{"formula": "K2Cu2GeSe4", "sg": "Ibam", "xc": "DFT-HSE06", "calculated band gap [eV]": 1.7}
{"formula": "Sc2SnO2(105) surface", "sg": "I4/mmm", "xc": "DFT-r2SCAN", "work function [eV]": 3.9}
{"formula": "MgZn4Te5", "sg": "I-4", "xc": "r2SCAN+rVV10", "crystal density [g cm⁻³]": 5.26, "energy relative to competing phases [meV atom⁻¹]": 10, "E_coh [eV/atom]": 2.71}
{"formula": "CaCoOS", "sg": "P63mc", "xc": "r2SCAN+U", "G-modulus [GPa]": 36, "Young modulus [GPa]": 94}